First-principles data

Task: estimate the PW91 result for Mg3ZnSeS3 (Pm-3m) (remark: doubtful: it includes the strain energy of another functional's geometry).
Answer: ΔH_mix relative to Mg3ZnS4 (Pm-3m) and Mg3ZnSe4 (Pm-3m) 27.89 meV per atom